Simulation summary

NiIrGe2 (space group P21/m) / DFT-HSE06 / calculated energy band gap 0.0 eV
Be3 Hg1 S3 Te1 (space group P3m1, no. 156) / DFT-HSE06 / calculated energy band gap 1.3 eV
Al2 Pt1 Rh1 (space group Fm-3m, no. 225), on the lattice of RhNiAl2 / HSE12s / calculated energy band gap 0.0 eV
Se5 Ta2 (space group Pmmn, no. 59), -3% biaxial strain in the (001) plane / HSE06+D3 / calculated energy band gap 1.1 eV
Ge3 H3 O6 Sc1 (space group R3m, no. 160) / DFT-PBEsol / calculated energy band gap 1.8 eV
Cd2 Hg1 Se1 Te2 (space group Imm2, no. 44), on the lattice of Pb2HgSeTe2 / DFT-HSE06 / calculated energy band gap 0.0 eV
Co1 Cu1 O4 (space group I4_1md, no. 109), at 8 GPa / DFT (LDA) / calculated energy band gap 0.0 eV
Cd1 F6 Mn1 Pb1 (space group P312, no. 149) / BEEF-vdW / calculated energy band gap 1.9 eV
CsMnCl3 (space group Pm-3m) / DFT-HSE06 / calculated energy band gap 5.3 eV
Al1 Ga7 S3 Se5 (space group P3m1, no. 156), at 1 GPa / TASK / calculated energy band gap 2.1 eV
Ag2 Gd2 In1 (space group P4/mbm, no. 127) / HSEsol / calculated energy band gap 0.0 eV
Ir1 Mn4 Ta5 (space group P4/mmm, no. 123), +2.4% uniaxial strain along [110] / DFT-PBEsol / calculated energy band gap 0.0 eV
Ag1 Lu1 O2 (space group P6_3/mmc, no. 194), +1.12% shear strain between [0001] and [1-100] / DFT-HSE06 / calculated energy band gap 3.6 eV
Ge1 Se3 Sn2 Te1 (space group P1, no. 1) / DFT-PBEsol / calculated energy band gap 0.0 eV
SrPd2CdAl (space group I-4m2), on the lattice of SrPd2GaAl / DFT-PBEsol / calculated energy band gap 0.0 eV
In3 O2 Y6 (space group I4/mmm, no. 139), +1.6% biaxial strain in the (001) plane / HISS / calculated energy band gap 0.0 eV
Al4 Au1 Cu1 Hf6 (space group I4/mmm, no. 139) / HSEsol / calculated energy band gap 0.0 eV
NiAg2Mn2O6 (space group R3) / SCAN0 / calculated energy band gap 4.1 eV
Al2 Se4 Zn1 (space group R-3m, no. 166), +3% biaxial strain in the (0001) plane / HSE06+D3 / calculated energy band gap 1.7 eV [expt.: unstrained Al2 Se4 Zn1 (I-4): band gap 3.68 eV (single crystal, 10 K, direct, from A exciton series limit, E||c, excitonic reflection spectra)]
As4 B1 Ga4 P1 (space group Imm2, no. 44), +2% biaxial strain in the (100) plane, other dimensions held / vdW-DF3-opt2 (remark: doubtful: the gap is so narrow that the bands may be crossed or inverted) / calculated energy band gap 0.1 eV
Br4 Cd1 Na2 (space group Cmmm, no. 65), -0.75% uniaxial strain along [001] / DFT-HSE06 / calculated energy band gap 4.4 eV
Hf4 Mn1 Rh3 (space group P4/mmm, no. 123), +2.4% uniaxial strain along [110], other dimensions held / DFT-PBEsol / calculated energy band gap 0.0 eV
Cs2TlCl5 (space group I4mm), +0.75% uniaxial strain along [110] / DFT-HSE06 / calculated energy band gap 3.6 eV
Ti2PtSiGe (space group Pmc21) / HISS+SOC / calculated energy band gap 0.0 eV